First-principles data

HSE06 hybrid DFT predicts that Pt4BSi (C2/m) has a volume per atom of 14.1 A^3/atom. HSE06 hybrid DFT gives ordered W$_{0.75}$Mo$_{0.25}$O$_{3}$ (I4mm) (biaxial ε$_{∥}$ = -1%, (110) plane) a volume per atom of 13.8 A^3/atom. r2SCAN+D4 predicts that AgSbSeS (R3m) has a volume per atom of 22.2 A^3/atom. DFT-LDA predicts that Y$_{2}$ZnAl (P4/mmm) has a volume per atom of 21.5 A^3/atom.